Compound & Symmetry & Case & Theory & Remark & Mean electron mass [m_e] \\
\hline
ordered AlSe$_{0.5}$S$_{0.5}$ & P6$_3$mc, hexagonal & - & PBE+D3(BJ) & - & 0.49 \\
ordered Ba$_{0.5}$Ca$_{0.5}$Mg$_2$Bi$_2$ & P2/m, monoclinic & - & GGA-PBEsol & - & 0.04 \\
Zn$_6$CN$_2$Te & Pmn2$_1$, orthorhombic & (100) in-plane biaxial strain of +2.4% & GGA-PBE & - & 0.13 \\
ordered GeS$_{0.25}$Se$_{0.25}$Te$_{0.5}$ & Pm, monoclinic & - & TASK & doubtful: the gap is so narrow that the bands may be inverted & 0.13 \\
LiC & Immm, orthorhombic & (100) in-plane biaxial strain of -0.75% & GGA-PBE & - & 0.60 \\
YScInN$_3$ & Cm, monoclinic & shear strain of +1.5% between the [001] and [010] directions & GGA-PBEsol & - & 0.36 \\
boron nitride & P$\bar{6}$m2, hexagonal & (0001) in-plane biaxial strain of -3% & GFN1-xTB (tight binding) & doubtful & 1.49 \\
SrPbTi$_2$O$_6$ & P4/mmm, tetragonal & under biaxial strain of +2.25% in the (001) plane, other dimensions fixed & GGA-PBE & - & 0.68 \\
MnO2 & P42nm & -0.5% uniaxial strain along [110] & GGA-PBE & - & 1.36 \\
Ca$_4$Cl$_5$F$_3$ & P$\bar{4}$3m, cubic & - & GGA-PBEsol & - & 0.87 \\
stannic sulfide & - & ultrathin sheet, in-plane strain: +3%, biaxial & rSCAN & - & 0.40 \\
NaLiPdH$_4$ & I$\bar{4}$m2, tetragonal & - & GGA-PBE & - & 0.41 \\
NbCl$_2$I$_2$ & Immm, orthorhombic & - & r²SCAN+D3(BJ) & - & 1.66 \\
β-lithium orthophosphate & - & +2.4% [001] uniaxial strain & rSCAN & - & 0.60 \\
Mg$_2$ZnO$_3$ & P$\bar{3}$m1, trigonal & (0001) in-plane biaxial strain of +3% & PBE+D3(BJ) & - & 0.28 \\
orthorhombic ZnSiN2 & Pna21 & - & GGA-PBEsol & - & 0.33 \\
calcium difluoride & P4$_2$/mnm, tetragonal & - & GGA-PBE & - & 0.60 \\
LuSbN$_2$F$_2$ & P$\bar{4}$m2, tetragonal & - & GGA-PBE & - & 0.26 \\
TiSiC2 & P-4m2 & - & GGA-PBE & - & 0.51 \\
Mg2SnSiO6 & Cm & - & DFT-LDA & - & 0.42 \\
Na$_2$VNbO$_6$ & Fm$\bar{3}$m, cubic & - & DFT-LDA & doubtful & 0.36 \\
YScAl2N4 & P2/m & - & GGA-PBEsol & - & 0.33 \\
CdRh2O4 & Fd-3m & on the lattice of ZnRh2O4 & r2SCAN meta-GGA & - & 0.53 \\
SnZnO$_2$ & P4mm, tetragonal & - & GGA-PBEsol & doubtful & 0.32 \\